Computed values

compound & space group & functional & remark & calculated minimum direct band gap [eV] \\
\hline
trigonal HgB$_2$C$_8$As$_8$ & P$\bar{3}$m1 & rVV10 & doubtful: the gap is so narrow that the bands may be crossed or inverted & 0.334 \\